Simulation summary

| Formula | Space group | Theory | Result |
|---|---|---|---|
| In3V2Nb | C2/m, no. 12 | r2SCAN | lowest optical phonon at the zone centre (negative if imaginary) 100.7 cm⁻¹ |
| TiNiCuAl | F-43m | PBEsol | volume 12.8 Å³/atom |